Simulation summary

When Cs12BaI14 in R-3 is calculated with r²SCAN, the density is 4.30 g/cm³ and the cohesive energy is 2.83 eV/atom.
When HfPtTeSe6 in P2/m is calculated with r2SCAN+rVV10, the density is 7.33 g/cm³, the energy above competing phases is 86 meV/atom and the cohesive energy is 4.09 eV/atom.
When RuZn3O5 in P63/mmc is calculated with r²SCAN, the density is 6.08 g/cm³, the energy above competing phases is 201 meV/atom, the cohesive energy is 4.06 eV/atom and the states at Fermi level is 0.41 per eV per atom.
When nickel pyrophosphate in Fdd2 is calculated with r2SCAN+U, the density is 4.11 g/cm³ and the energy above competing phases is 26 meV/atom. Measurements on Ni2P2O7 (β, C2/m) find a density of 4.1698 g/cm³ (single crystal, 853 K, X-ray density, high-temperature Weissenberg X-ray).